Computed values

We ran r²SCAN + Landauer transport on B at the Σ17 (530)[001] symmetric tilt grain boundary in bcc Mo (interstitial, 3.46 solute atoms per nm²) (remark: this method missed its lab check on pure metals' clean boundaries; the solute changed the boundary's structure; may not be converged) and found that its excess specific resistance relative to the clean boundary is -0.027 fΩ m², its specific resistance is 0.833 fΩ m², its average reflection probability R is 50.0 % and its Landauer conductance per unit area is 0.5998 ×10¹⁵ S/m².

When the fcc Cu Σ3(112)[1-10] symmetric tilt GB with S solute (substituting for Cu, 1.6 solute atoms per nm²) is calculated with r²SCAN + Landauer transport (remark: this method missed its lab check on pure metals' clean boundaries; may not be converged), the excess specific resistance relative to the clean boundary is 0.254 fΩ m², the specific resistance is 0.359 fΩ m², the average reflection probability R is 28.8 % and the Landauer conductance per unit area is 0.8022 ×10¹⁵ S/m².

We ran r²SCAN + Landauer transport on the (21-31) twin boundary in hcp ruthenium containing titanium impurities (substituting for Ru, 3.21 solute atoms per nm²) (remark: this method missed its lab check on pure metals' clean boundaries; may not be converged) and found that its excess specific resistance relative to the clean boundary is 0.109 fΩ m², its specific resistance is 0.877 fΩ m², its average reflection probability R is 57.0 % and its Landauer conductance per unit area is 0.6508 ×10¹⁵ S/m².